interstitially incorporated Ge in amorphous Si3N4, for q = +1, averaged over cells with only the lowest-energy site of each counted by r2SCAN meta-GGA (remark: a learned potential made the glass; the guest binds to a flaw of the glass in some cells; charge or spin leaves the guest in some cells) -> Bader charge on the Ge atom 0.86 e, total spin moment M_tot 1 μ_B
formation of [MnCl(H2O)5]⁺ from [Mn(H2O)6]²⁺ and Cl⁻ in water with loss of H2O by ωB97M-V/SMD//B3LYP-D4 with 12 explicit outer waters (remark: this method missed its lab check; the method's mean absolute error on like measurements is 1.8 log units) -> log10 of the complex formation constant at 25 °C -0.6, standard reaction free energy ΔG° at 25 °C 3.5 kJ mol⁻¹